First-principles data

We ran transition-state theory on HSE06-D3(BJ)//r2SCAN+rVV10 on the reaction O-[C3H9Si]* + Mo(NMe2)4 → O-Mo(NMe2)3* + [C3H9Si]NMe2 (Mo(NMe2)4 = tetrakis(dimethylamido)molybdenum) at a full inhibitor layer of (dimethylamino)trimethylsilane (bound by SiMe3(NMe2) + H* → SiC3H9* + C2H7N; 2.8 per nm²) on amorphous SiO2 with 4.1 OH per nm² (1.45 nm² cell, gas at 10 Pa) (remark: not checked against measurements; its electronic state is in doubt; one patch of a glass that a learned potential made; the slab has a lower form; with estimated vibrations) and found that its log10 of the net rate per site in s⁻¹, ignoring competing reactions (150 °C) is -37.3, its log10 of the net rate per site in s⁻¹, ignoring competing reactions (250 °C) is -31.2 and its log10 of the net rate per site in s⁻¹, ignoring competing reactions (350 °C) is -26.9. We ran transition-state theory on rev-vdW-DF2//r2SCAN+rVV10 on the reaction [C5H7O2]* + MoCp2H2 → H* + [C5H7O2]MoH(C5H5)2 (MoCp2H2 = bis(cyclopentadienyl)dihydridomolybdenum) at a full inhibitor layer of acetylacetone (enol) (bound by Hacac + NH2* → C5H7O2* + NH3; 3.4 per nm²) on amorphous Si3N4 with 4.3 NH2 and 4.3 NH per nm² (1.16 nm² cell, gas at 10 Pa) (remark: not checked against measurements; a structure isn't fully relaxed; from a constrained structure, not a true saddle; its edge-sharing tetrahedra may be unusually reactive; one patch of a glass that a learned potential made; the final products' energy is unknown; the slab has a lower form; with estimated vibrations) and found that its log10 of the net rate per site in s⁻¹, ignoring competing reactions (150 °C) is -69.9, its log10 of the net rate per site in s⁻¹, ignoring competing reactions (250 °C) is -56.8 and its log10 of the net rate per site in s⁻¹, ignoring competing reactions (350 °C) is -47.9. We ran transition-state theory on optB88-vdW//r2SCAN+rVV10 on the reaction Mo(NtBu)2(NMe2)2 → Mo(NtBu)(NMe2)2* + NtBu* (Mo(NtBu)2(NMe2)2 = bis(tert-butylimido)bis(dimethylamido)molybdenum) at a full inhibitor layer of pyridine (bound by pyridine → C5H4N* + ½ H2; 4.7 per nm²) on W (110), bare (1.48 nm² cell, gas at 10 Pa) (remark: not checked against measurements; a surface atom is drawn up, over an unknown barrier; from a constrained structure, not a true saddle; the final products' energy is unknown; with estimated vibrations) and found that its log10 of the net rate per site in s⁻¹, ignoring competing reactions (150 °C) is -66.0, its log10 of the net rate per site in s⁻¹, ignoring competing reactions (250 °C) is -54.7 and its log10 of the net rate per site in s⁻¹, ignoring competing reactions (350 °C) is -47.0.